Calculated properties

α-Al₂O₃ (surface orientation (0001), no adsorbates), ordered monolayer of the phosphonic acid C6H6F9O3P (R-PO(OH)2 → RPO3H* + H*, R = 1H,1H,2H,2H-perfluorohexyl, H* on a surface anion), 3.41 molecules/nm², 2 per cell | optB88-vdW on rev-vdW-DF2 geometries (remark: not checked against measurements; protons moved, so the layer isn't quite the equation's product; includes a rearrangement of the surface) | reaction energy per molecule relative to the uncoated surface and gas-phase molecules (negative = favorable): -4.44 eV